First-principles data

[transition-state theory on rev-vdW-DF2//r²SCAN+rVV10] aminated (001) surface of monoclinic HfO2 with bridging NH2 and OH densities of 3.8 and 3.8 nm⁻², respectively, reaction O-H* + MoF6 → O-MoF5* + HF, 1.06 nm² supercell, gas pressure 10 Pa (remark: this method missed its lab check on sticking probabilities; a lower path may exist; the slab has a lower form): log10 of the back-reaction rate constant in s⁻¹ at 250 °C = 9.8, decadic logarithm of the reaction probability per incident molecule at 250 °C = -3.3